Calculated properties

formula & space group & case & theory & remark & result & experimental value \\
\hline
CoNi$_{3}$Cu$_{2}$ & P3m1 & (11$\bar{2}$0) facet, 3.7 Å film & r2SCAN+rVV10 & - & WF 4.38 eV & - \\
wurtzite CdS & P63mc & Sn substituting for Cd, 1 in 24 & HSE06 & - & computed widest gap in the density of states around E$_{F}$ 1.235 eV; computed energy separation between the highest filled and lowest empty states 1.235 eV & undoped CdS (greenockite, P63mc): band gap = 2.4 eV \\
La$_{2}$Pd$_{4}$Ga$_{3}$Si & C222 & Zn-for-Ga substitution (4-fold site), 1 in 9 & r2SCAN+D3(BJ) & - & electronic DOS in a window of about ±0.4 eV centered on the Fermi energy 0.548 states/eV per atom & - \\
CaZrO$_{3}$ & R3c & - & rigid-ion Morse (force field) & without LO-TO splitting & maximum zone-center phonon frequency (no LO-TO splitting) 905 cm⁻¹ & - \\